Computed values

Mo(CH3NCH2)/t-MoSi2(112) (Si-terminated) by rev-vdW-DF2 => shortest bond from adsorbate Mo to surface Si 2.47 Å, shortest bond from adsorbate Mo to surface Mo 3.18 Å, shortest bond from adsorbate N to surface Si 1.84 Å, Mo-C bond length within the adsorbate 2.20 Å, C-H bond length within the adsorbate 1.10 Å, Mo-N bond length within the adsorbate 2.20 Å
Mo(CO) surface species on a Mo5Si3(110) slab with silicon termination by rev-vdW-DF2 => shortest bond from adsorbate Mo to surface Si 2.37 Å, shortest bond from adsorbate Mo to surface Mo 2.89 Å, shortest bond from adsorbate C to surface Mo 2.09 Å, Mo-C bond length within the adsorbate 2.25 Å, Mo-O bond length within the adsorbate 2.08 Å, C-O bond length within the adsorbate 1.29 Å
MoO(OH)Cl2 surface species on a Mo3Si(110) slab with silicon termination by rev-vdW-DF2 => shortest bond from adsorbate Mo to surface Si 2.41 Å, shortest bond from adsorbate Mo to surface Mo 2.84 Å, shortest bond from adsorbate Cl to surface Mo 2.63 Å, shortest bond from adsorbate O to surface Si 1.74 Å, shortest bond from adsorbate O to surface Mo 2.15 Å, longest Mo-Cl bond length within the adsorbate 2.66 Å